Simulation summary

At the r2SCAN on HSE06 geometries level, Zr on Si's site next to interstitial K in α-quartz SiO2 in P3221 (charge 0, spin 1/2, about C1 symmetry, nucleus: Zr with 4 O at 1.98 to 2.03 Å, part of the defect and with the most spin) (remark: this charge is never the stable one) shows an atomic spin population (Voronoi partitioning) of 0.653 electrons.
At the LAK on r2SCAN geometries level, an In atom (bonded to 6 O; to 5 O without the defect; 3.87 Å from the defect) at interstitial H (charge -1; as H on metal; nearest metals Ga at 1.8 Å, In at 1.9 Å, In at 3.0 Å, In at 3.6 Å and In at 3.7 Å) in amorphous In-Ga oxide (In:Ga = 1:1) (remark: such values missed their lab check, which had only other elements; a learned potential made the glass; usually not the lowest form at this charge; includes a lasting rearrangement of the glass) shows a ¹¹⁵In quadrupolar coupling constant C_Q of 155 MHz.
According to r2SCAN+rVV10, the band of the rock of SiH2 bonded to Ge and Si (mixed with the rock of SiH3 bonded to Si; one mode per cell) at the reacting site after the step Si2H6(g) → Si2H5* + H* (at neighbouring atoms of two dimers in one row (bare Ge and bare Ge)) on adsorbate-free Ge(001)-(2x1) (2.6 nm² supercell) (remark: not checked against measurements; the product may have lower forms) has an infrared band strength per cell for out-of-plane polarisation of 0.2 km/mol.
At the HSE06 level, Au on Si's site next to interstitial Li in diamond cubic Si in Fd-3m (in its lowest form at each charge) (remark: the spin is unsure) shows a Fermi level above E_V at which the stable charge state changes between 0 and -1, for a hydrostatic volume change of -1.5% of 0.737 eV, a Fermi level above E_V at which the stable charge state changes between 0 and -1, for a hydrostatic volume change of +1.5% of 0.742 eV, a charge transition level ε(0/-1) relative to the VBM at -2% biaxial strain in the (001) plane, most favorable defect orientation of 0.685 eV, a charge transition level ε(0/-1) relative to the VBM at +2% biaxial strain in the (001) plane, most favorable defect orientation of 0.539 eV, an ε(0/-1) − E_VBM for the lowest-energy orientation under [110] uniaxial stress at -1% strain of 0.636 eV and an ε(0/-1) − E_VBM for the lowest-energy orientation under [110] uniaxial stress at +1% strain of 0.725 eV.